First-principles data

Q: What does ωB97X-D3(BJ) give for the transition state of the gas-phase abstraction Rh(MeCp)(chd) + F → Rh(cyclo[C(CH2)CHCHCHCH])(chd) + HF (doublet path; chd: 1,3-cyclohexadiene)?
A: The r(C–H) for the bond being broken is 1.37 angstrom, the MBO(C–H) for the breaking bond is 0.53, the length of the developing fluorine–hydrogen bond is 1.17 angstrom and the Mayer bond order of the forming F-H bond is 0.44.

Q: What does PBEsol ΔSCF on r²SCAN+rVV10 geometries give for a surface Mo atom (bonded to H and 10 Mo, and to Al of the adsorbate; level with the adsorbate-free surface's top heavy atom; one of 3 alike) beside intact adsorbed AlH3(NMe3) on clean Mo(110) (coverage 0.89 per nm²) (remark: its lab check passed, but had no case like this; at best metastable, as a reacted form is lower)?
A: The E$_{B}$(Mo 3d5/2) (E$_{F}$ = 0, calibrated to one experimental line) is 227.61 eV and the Mo 3d5/2 BE shift from the substrate signal is -0.28 eV.

Task: estimate the DFT (r2SCAN) result for an O atom (bonded to 4 In; 3.35 Å from the defect) at interstitial H (charge -1; as H on metal; nearest metals Zn at 1.7 Å, In at 1.9 Å, In at 2.7 Å, In at 3.3 Å and Ga at 3.3 Å) in amorphous InGaZnO_x (In/Ga/Zn molar ratio 5/1/3) (remark: such values missed their lab check; a learned potential made the glass; usually not the lowest form at this charge).
Answer: ¹⁷O quadrupole coupling constant (C_Q) 2.18 MHz and EFG tensor asymmetry 0.20

Q: What does DFT-PBEsol give for Pd hopping along the Cu/TiN coincidence interface (Cu(111) ∥ TiN(111), Ti-terminated) (matched at 4:3 surface cells, rotated by 30°, TiN strained by -2.4% and -2.4%) (remark: the same calculation in r2SCAN missed its lab check; an idealized interface; may depend on the cell's width)?
A: The change in diffusion activation energy from bulk to boundary (direction of lowest activation energy) is -0.47 eV and the E$_{a}$,gb(min) − E$_{a}$,bulk + ΔE$_{seg}$ is -0.74 eV.

Task: estimate the LC-ωPBE-D3(BJ)/SMD//B3LYP-D4 result for the aqueous cleavage of the Si-N bond of Si(NHSiH3)3-NH2 (a cluster model of silicon nitride) by H3PO4 with H3O⁺ (3 further explicit waters, etchant at 1 mol/L, its parts already together, associative path) (remark: this method missed its lab check; the change with temperature is unreliable; ωB97M-V's Si-N barriers are far below those from measured etch rates).
Answer: decadic logarithm of the Eyring–Polanyi rate per bond in s⁻¹ at 160 °C with the pre-formed etchant complex at 1 mol dm⁻³ 10.3

Q: What does r²SCAN with HSE06 band edges give for a P dopant on a Ga site (P$_{Ga}$) in ordered Ga$_{0.125}$Al$_{0.875}$N (space group Cm, monoclinic) (an ordered alloy) (remark: a further charge may be stable)?
A: The minimum stable charge state is -2 e.

Task: estimate the binary-encounter-Bethe (BEB) theory on G0W0 levels//ωB97X-D3(BJ) result for gaseous Si(vinyl)2 (name: divinylsilicon) (remark: not checked against measurements).
Answer: electron-impact TICS at 70 eV 14.5 Å², electron-impact TICS at 100 eV 13.7 Å², electron-impact TICS at 200 eV 10.4 Å², electron-impact TICS at 500 eV 5.94 Å² and electron-impact TICS at 1000 eV 3.56 Å²

Q: What does rev-vdW-DF2 give for a substitutional I atom in the top layer of Ru(10$\bar{1}$1) (I relaxes off the site) (remark: this method missed its lab check on pure metals; metastable, as the impurity lies lower away from the site)?
A: The substitution energy ΔE$_{sub}$ (I source: HI gas minus 0.5 H$_{2}$, Ru sink: solid Ru) is -1.61 eV and the segregation energy relative to the equivalent site 4.4 Å below the surface (negative if this site is favored) is -5.11 eV.

Q: What does r²SCAN+rVV10 give for the etch step (*Si)3Si(OH) + HCl(g) → (*Si)2SiCl(OH) + *SiH (HCl breaking the Si-Si back bond) on OH-Si(111) (every atop Si site bearing one OH) (1.15 nm² cell) (remark: a proton is already shared or passed in the adsorbed state)?
A: The ZPE correction to the reactant adsorption energy is 0.03 eV.

Task: estimate the PBE0-D3(BJ)/SMD//B3LYP-D4 with no outer waters and a literature proton hydration energy result for the aqueous equilibrium [Co(C10H12N2O8)(H2O)]²⁻ ⇌ [Co(C10H12N2O8)(OH)]³⁻ + H⁺ (ligand, in any protonation state: ethylenediaminetetraacetate) (remark: the same calculation in ωB97M-V/SMD missed its lab check; the method's mean absolute error on like measurements is 4.1 log units).
Answer: dissociation constant (pKa, 25 °C) 19.3

Q: What does LAK + Landauer transport give for W impurity at the fcc Rh Σ9 (221)[1$\bar{1}$0] symmetric tilt GB (substituting for Rh, 4.62 solute atoms per nm²) (remark: the same calculation in r2SCAN missed its lab check on pure metals' clean boundaries; may not be converged)?
A: The change in specific resistance relative to the clean grain boundary is 0.221 fΩ m², the area-specific resistance is 0.617 fΩ m², the mean electron reflection probability is 58.4 % and the specific Landauer conductance (per unit area) is 0.9465 ×10¹⁵ S/m².

Q: What does LAK with a full core hole on r²SCAN geometries give for an O atom (neighbours Ga at 1.84 Å (which has 4 O), Zn at 1.90 Å (3 O), Zn at 2.13 Å (4 O), In at 2.37 Å (6 O); 3.01 Å from the defect) at an O vacancy (charge +2; the missing O was bonded to 1 In, 1 Ga and 1 Zn; nearest metals Zn at 2.4 Å, In at 2.9 Å, Ga at 3.2 Å, Ga at 3.3 Å and Ga at 3.4 Å) in amorphous InGaZnO_x (In/Ga/Zn molar ratio 1/3/2) (remark: such values missed their lab check; a learned potential made the glass)?
A: The ΔE$_{onset}$ (O K-edge XAS, relative to the same atom without the defect) is -0.14 eV and the shift in the center of gravity of the O K-edge absorption relative to the same atom without the defect is 0.09 eV.

Task: estimate the rev-vdW-DF2 result for the reaction Ni(iPr-amd)2* → Ni(iPr-amd)* + iPr-amd* on Ni/Si-terminated NiSi(111) precovered with 0.6 iPr-amd per nm² (1.54 nm² cell, iPr-amd: N,N'-diisopropylacetamidinate) (remark: this method missed its lab check on clean surfaces' barriers; the surface itself rearranges; the layer rearranges into a higher form than its reference, and a lower one may exist; DFT didn't follow the whole path).
Answer: barrier height from the adsorbed reactant to the transition state 1.19 eV and apparent activation barrier, referenced to the gas-phase reactant -1.32 eV

Task: estimate the r²SCAN with HSE06 band edges result for a Cr dopant on a Si site (Cr$_{Si}$) in Si$_{2}$CN$_{4}$ (space group Aea2, orthorhombic) (with the pure elements as reservoirs) (remark: not checked against measurements).
Answer: energy of defect formation with the Fermi level at the gap centre 2.80 eV and q minimizing the formation energy E$_{f}$(q) at E$_{F}$ = E$_{g}$/2 above the VBM 0.00 e

Q: What does RPBE on rescaled r²SCAN geometries give for a freestanding (110) thin film (t = 1.69 nm) of Al$_{2}$Sc (space group Fd$\bar{3}$m, cubic) (13 atomic layers, both faces Al-terminated, 300 K, current along [001]) (remark: not checked against measurements)?
A: The G$_{ball}$/W is 7.27 G₀/nm, the specific ballistic conductance G$_{b}$/A is 0.329 ×10¹⁵ S/m², the ballistic conductance per area normalized to the bulk value is 0.629 and the fraction of bulk conductivity at the same constant scattering time is 0.404.

Q: What does G₀W₀@r²SCAN + r²SCAN relaxation energies give for a Ge dopant on a Se site (Ge$_{Se}$) in ordered ZnSe$_{0.25}$S$_{0.75}$ (space group P$\bar{4}$3m, cubic) (an ordered alloy) (remark: the host's gap may be too narrow; not converged with the cell's size; not checked against measurements)?
A: The trap level E$_{t}$ − E$_{v}$ (2−/−) is 2.73 eV.

Task: estimate the rev-vdW-DF2 result for SiH$_{3}$N(C(CH$_{3}$)(NCH(CH$_{3}$)$_{2}$))(CH(CH$_{3}$)$_{2}$)* → iPr-amd* + SiH$_{3}$* on the Co/Si-terminated CoSi$_{2}$(110) surface (iPr-amd: N,N'-diisopropylacetamidinate) (remark: this method missed its lab check; a lower, chelated state may have been missed; the path may rise further; it probably has a faster way to split; only an estimate, as no saddle converged).
Answer: barrier height from the adsorbed reactant to the transition state 0.01 eV

Q: What does LAK ΔSCF on r²SCAN geometries give for a Ga atom (neighbours O at 1.80, 1.82 and 1.83 Å; H at 1.58 Å; nearest metal Ga at 3.06 Å; 1.58 Å from the defect) at an O vacancy with one H 4.0 Å away (charge +1; as H on metal; the missing O was bonded to 3 Ga; the metals nearest to the vacant site are Ga at 1.7 Å, Ga at 2.1 Å, Ga at 2.4 Å, Ga at 3.0 Å and Ga at 3.4 Å) in amorphous ternary oxide containing gallium and zinc in a mole ratio of 5 to 1 (remark: not checked against measurements; a learned potential made the glass; includes a lasting rearrangement of the glass; without the cell's charged background, about 0.2 eV higher per unit of positive charge)?
A: The gallium 2p core-level binding energy minus its mean value in the film without defects is 0.17 eV.

Q: What does HSE06 (relaxed in HSE06) give for oxygen vacancy in amorphous mixed In–W oxide, metal ratio In:W = 5:1 (Fermi level at the conduction band minimum, against ½O2) (remark: a learned potential made the glass; not checked against measurements; single trapped electrons weren't searched, and may be lower in hybrids)?
A: The standard deviation of the site-dependent formation energy for the charge state q = +2 is 0.60 eV.

Q: What does ωB97X-D3(BJ) give for WH$_{2}$Cl$_{4}$ + AlH$_{3}$ → WH$_{3}$Cl$_{3}$ + AlH$_{2}$Cl (gas-phase ligand exchange)?
A: The reacting W-Cl bond length in reactant 1 is 2.29 angstrom, the W–Cl Mayer bond order in the first reactant (reacting bond) is 1.09, the W Hirshfeld charge (first reactant) is 0.48 e, the reacting Al-H bond distance in reactant 2 is 1.59 angstrom, the Mayer bond order in reactant 2 of the Al–H bond involved in the reaction is 0.95 and the aluminum partial charge in reactant 2 (Hirshfeld scheme) is 0.49 e.

Q: What does DFT (r2SCAN) give for Se on As's site at the As core of the Lomer edge dislocation in GaAs (space group F-43m) (Burgers vector 1/2⟨110⟩, line along ⟨110⟩, glide plane (001), core structure: 5/7 ring, one defect per 16.0 Å of line) (remark: this method missed its lab check in Si; may be much too strong, as the cell's other dislocations add to the shear; includes the potential of a charged line, which depends on the cell; the crystal between the cell's cores is strongly sheared)?
A: The defect–dislocation interaction energy, attraction counted as positive, Fermi energy 0.24 eV above the valence band edge is 0.04 eV and the defect–dislocation interaction energy, attraction counted as positive, Fermi energy 0.37 eV above the valence band edge is 0.04 eV.

Q: What does DFT (r2SCAN) give for interstitial C in IrO2 (space group P42/mnm) (another low site, C takes a site of O and pushes that atom out, C next to 1 O, host O displaced off the lattice sites, 0.46 Å from the nearest ideal O site)?
A: The smallest ħω of the three localized C modes in a rigid host lattice is 50 meV, the energy quantum of the second-highest of the three localised carbon vibrations with the host held fixed is 87 meV and the highest vibrational mode energy ħω of C (host atoms fixed) is 154 meV.

Task: estimate the TASK result for oxygen interstitial close to the amorphous HfO$_{2}$/amorphous SiO$_{2}$ interface (4.0 Å into the amorphous SiO2 from interface 1, bonded to 2 O at charge +2, bonded to 3 Hf at charge -2) (remark: one site in one model; the defect moves or rebonds away from this site; not converged with the cell's size; its depth differs with its charge; the same calculation in HSE06 missed its lab check).
Answer: thermodynamic transition level ε(0/-2) relative to the valence band maximum of amorphous HfO$_{2}$ 0.67 eV

Task: estimate the LAK on r²SCAN geometries result for an O atom (bonded to 2 In and 2 Ga at 1.94 to 2.11 Å) in amorphous InGaZnO_x (In/Ga/Zn molar ratio 1/2/1) (defect-free, quenched sample 8) (remark: such values missed their lab check; a learned potential made the glass).
Answer: ¹⁷O quadrupole coupling constant (C_Q) -1.30 MHz

Q: What does r²SCAN+rVV10 give for Sc-doped antipolar orthorhombic Pbca HfO$_{2}$ with 6.25% Sc on the cation sites and 1.56% charge-compensating O vacancies on the O sites (clamped to the polar phase's (111) plane at +2% biaxial strain, in its own lowest orientation, one quasi-random Hf30Sc2O63 cell) (remark: not checked against measurements)?
A: The calculated E$_{g}$ (counting any defect levels) is 3.9 eV.

Q: What does r²SCAN+rVV10 give for the etch step ClF3(g) → ClF2 (on 2 N) + F (on 1 Si), with the surface's N-Si and N-Si parted (ClF3 breaking its Cl-F bond) on pristine (10$\bar{1}$0) facet of β-phase Si$_{3}$N$_{4}$ (1.32 nm² cell) (remark: charges from the smooth valence density)?
A: The total Bader charge of the gas-derived atoms in the adsorbed product state is -0.90 e.

Task: estimate the hybrid DFT (HSE06) result for a Pt dopant on a Si site (Pt$_{Si}$) in 3C-SiC (space group F$\bar{4}$3m, cubic) (net spin 1 μB at charge +1 and 2 μB at charge 0) (remark: the spin is unsure; such barriers missed their lab check, and real ones can be far lower).
Answer: Marcus barrier for electron capture in charge state +1 0.44 eV and nonradiative hole capture barrier in the Marcus approximation, charge state 0 before capture 0.70 eV

Q: What does hybrid DFT (HSE06) give for an O vacancy with added H and F near the interface of amorphous SiO2 on amorphous InGaZnO4 (1.2 Å into the amorphous InGaZnO4 from interface 2) (remark: one site in one model; includes a wider rearrangement of the stack; a lower structure may be missing; not checked against measurements)?
A: The passivation energy E$_{pass}$ with H$_{2}$ and F$_{2}$ molecules as atom reservoirs, negative for exothermic, at mid-gap E$_{F}$ of amorphous InGaZnO$_{4}$ is -5.25 eV and the defect passivation reaction energy with HF, exothermic negative, E$_{F}$ at midgap of amorphous InGaZnO$_{4}$ is -2.34 eV.

Q: What does DFT (r2SCAN) give for Al on the N site (Al$_{N}$) in wurtzite AlN (space group P6$_{3}$mc, hexagonal) (net spin 1 μB at charge -1 and 0 μB at charge -2) (remark: such barriers missed their lab check, and real ones can be far lower)?
A: The classical activation energy for electron capture at charge -1, from the CC diagram is 0.00 eV and the Marcus barrier for electron capture in charge state -1 is 0.00 eV.

Task: estimate the DFT (r2SCAN) result for a freestanding (10$\bar{1}$0) thin film (t = 0.44 nm) of Pd$_{2}$Al$_{3}$ (space group P$\bar{3}$m1, trigonal) (4 atomic layers, both faces Al-terminated, 300 K, current along [1-210]) (remark: not checked against measurements; very sensitive to the Fermi level).
Answer: G$_{ball}$/W 2.71 G₀/nm, specific ballistic conductance G$_{b}$/A 0.478 ×10¹⁵ S/m², ballistic conductance per area normalized to the bulk value 0.889 and fraction of bulk conductivity at the same constant scattering time 0.538

Q: What does DFT (r2SCAN) give for an In atom (bonded to 5 O; 3.21 Å from the defect) at interstitial H (charge -1; as H on metal; nearest metals In at 1.9 Å, In at 1.9 Å, Ga at 2.3 Å, In at 3.2 Å and Ga at 3.3 Å) in amorphous ternary oxide containing indium and gallium in a mole ratio of 2 to 1 (remark: such values missed their lab check, which had only other elements; a learned potential made the glass; usually not the lowest form at this charge)?
A: The C_Q(¹¹⁵In) is 198 MHz and the EFG tensor asymmetry is 0.24.

Q: What does DFT (r2SCAN) give for an O atom (bonded to 2 In and 2 Zn; 3.66 Å from the defect) at two interstitial H from a split H2 (charge 0; as one H on metal and a hydroxyl; the metals nearest to either H are In at 1.7 Å, Zn at 2.5 Å, Ga at 2.6 Å, In at 2.6 Å and Ga at 3.0 Å) in amorphous InGaZnO_x (In/Ga/Zn molar ratio 2/1/1) (remark: such values missed their lab check; a learned potential made the glass; the structure isn't a minimum in HSE06)?
A: The ¹⁷O quadrupole coupling constant (C_Q) is -4.88 MHz and the EFG tensor asymmetry is 0.64.